First-principles data

## Mg<sub>5</sub>In<sub>2</sub>Ga in I4/mmm
r2SCAN results
4p-projected electron count per Ga site in the occupied bands: 3.5
band center ε_4p − E<sub>F</sub> of occupied Ga states: -2.47 eV

## Sc<sub>3</sub>Ag<sub>4</sub>Ge<sub>2</sub> in P-62m
r2SCAN results
4p-projected electron count per Ge site in the occupied bands: 3.5
band center ε_4p − E<sub>F</sub> of occupied Ge states: -2.58 eV

## Ni<sub>5</sub>Rh<sub>6</sub>Ir in Cmmm
r2SCAN results
3d-projected electron count per Ni site in the occupied bands: 8.7
band center ε_3d − E<sub>F</sub> of occupied Ni states: -2.26 eV
4d-projected electron count per Rh site in the occupied bands: 8.3
band center ε_4d − E<sub>F</sub> of occupied Rh states: -3.06 eV
5d-projected electron count per Ir site in the occupied bands: 7.8
band center ε_5d − E<sub>F</sub> of occupied Ir states: -3.75 eV

## RbNa2LaCl6 in R3
r²SCAN+rVV10 results
4p-projected electron count per Rb site in the occupied bands: 6.0
rubidium 4p band centre (filled states only, valence band top at zero): -8.12 eV
5d-projected electron count per La site in the occupied bands: 1.5
4f-projected electron count per La site in the occupied bands: 0.2
lanthanum 4f band centre (filled states only, valence band top at zero): -0.59 eV
3p-projected electron count per Cl site in the occupied bands: 5.6

## ScAu in Pnma
r2SCAN results
3d-projected electron count per Sc site in the occupied bands: 1.9
band center ε_3d − E<sub>F</sub> of occupied Sc states: -2.17 eV
5d-projected electron count per Au site in the occupied bands: 9.6
band center ε_5d − E<sub>F</sub> of occupied Au states: -5.27 eV

## Fr<sub>2</sub>(NO<sub>2</sub>)(NO<sub>3</sub>) in Ima2
r2SCAN results
2p-projected electron count per N site in the occupied bands: 2.2
nitrogen 2p band centre (filled states only, valence band top at zero): -7.29 eV
2p-projected electron count per O site in the occupied bands: 4.5
oxygen 2p band centre (filled states only, valence band top at zero): -3.88 eV

## KFeHBP2O9 in P-1
r²SCAN+U results
2p-projected electron count per B site in the occupied bands: 1.1
boron 2p band centre (filled states only, valence band top at zero): -6.57 eV
3p-projected electron count per P site in the occupied bands: 1.1
phosphorus 3p band centre (filled states only, valence band top at zero): -5.20 eV
2p-projected electron count per O site in the occupied bands: 5.1
oxygen 2p band centre (filled states only, valence band top at zero): -2.93 eV

## Ag<sub>3</sub>TeS in R-3
r2SCAN results
3p-projected electron count per S site in the occupied bands: 4.5
band center ε_3p − E<sub>F</sub> of occupied S states: -3.62 eV

## BiCu<sub>2</sub>O<sub>3</sub> in C2/m
r²SCAN+U results
6s-projected electron count per Bi site in the occupied bands: 1.8
band center ε_6s − E<sub>F</sub> of occupied Bi states: -9.39 eV
6p-projected electron count per Bi site in the occupied bands: 1.4
band center ε_6p − E<sub>F</sub> of occupied Bi states: -4.74 eV
3d-projected electron count per Cu site in the occupied bands: 9.5
band center ε_3d − E<sub>F</sub> of occupied Cu states: -3.60 eV

## BaMgAlSi<sub>2</sub> in I-4m2
r2SCAN results
5p-projected electron count per Ba site in the occupied bands: 6.0
band center ε_5p − E<sub>F</sub> of occupied Ba states: -13.59 eV
3p-projected electron count per Al site in the occupied bands: 2.3
band center ε_3p − E<sub>F</sub> of occupied Al states: -4.01 eV
3p-projected electron count per Si site in the occupied bands: 3.5
band center ε_3p − E<sub>F</sub> of occupied Si states: -2.78 eV

## Zr<sub>2</sub>C in P4<sub>2</sub>/mnm
r2SCAN results
4d-projected electron count per Zr site in the occupied bands: 2.9
band center ε_4d − E<sub>F</sub> of occupied Zr states: -1.85 eV
2p-projected electron count per C site in the occupied bands: 3.3
band center ε_2p − E<sub>F</sub> of occupied C states: -2.90 eV

## C<sub>13</sub>H<sub>16</sub>S<sub>5</sub> in P2<sub>1</sub>
r²SCAN+rVV10 results
2p-projected electron count per C site in the occupied bands: 3.1
1s-projected electron count per H site in the occupied bands: 0.7
hydrogen 1s band centre (filled states only, valence band top at zero): -5.27 eV
3p-projected electron count per S site in the occupied bands: 4.0
sulfur 3p band centre (filled states only, valence band top at zero): -3.41 eV

## SrScGa<sub>4</sub> in P6/mmm
r2SCAN results
3d-projected electron count per Sc site in the occupied bands: 1.7
band center ε_3d − E<sub>F</sub> of occupied Sc states: -1.71 eV
4s-projected electron count per Ga site in the occupied bands: 1.0
band center ε_4s − E<sub>F</sub> of occupied Ga states: -7.09 eV
4p-projected electron count per Ga site in the occupied bands: 2.6
band center ε_4p − E<sub>F</sub> of occupied Ga states: -2.74 eV

## LaPd<sub>3</sub>Pt<sub>2</sub> in P6/mmm
r2SCAN results
5d-projected electron count per La site in the occupied bands: 1.9
band center ε_5d − E<sub>F</sub> of occupied La states: -2.91 eV
4f-projected electron count per La site in the occupied bands: 0.2
band center ε_4f − E<sub>F</sub> of occupied La states: -2.00 eV
4d-projected electron count per Pd site in the occupied bands: 9.2
band center ε_4d − E<sub>F</sub> of occupied Pd states: -2.81 eV

## RbCr3Te5 in C2/m
r²SCAN+rVV10 results
4p-projected electron count per Rb site in the occupied bands: 6.0
rubidium 4p band centre (filled states only, valence band top at zero): -12.31 eV
3d-projected electron count per Cr site in the occupied bands: 4.8
chromium 3d band centre (filled states only, valence band top at zero): -2.58 eV
5s-projected electron count per Te site in the occupied bands: 1.8
tellurium 5s band centre (filled states only, valence band top at zero): -11.45 eV

## C<sub>10</sub>H<sub>5</sub>ClO<sub>3</sub> in P-1
r²SCAN+rVV10 results
3p-projected electron count per Cl site in the occupied bands: 5.0
chlorine 3p band centre (filled states only, valence band top at zero): -2.76 eV